DFT results

Compound & System & Theory & Remark & q_Bader(reacting O) at the TS [e] & q_Bader(reacting Si) at the TS [e] & q_Bader(reacting Cl) at the TS [e] & q_Bader(reacting H) at the TS [e] \\
\hline
α-quartz SiO2(0001) at a coverage of 9.7 F nm⁻² & etch step (*O)2SiF2 + HCl(g) → (*O)SiClF2 + *OH (HCl breaking the Si-O back bond), supercell cross-section 1.44 nm² & r²SCAN+rVV10 & charges from the smooth valence density & -1.55 & 3.23 & -0.65 & 0.62 \\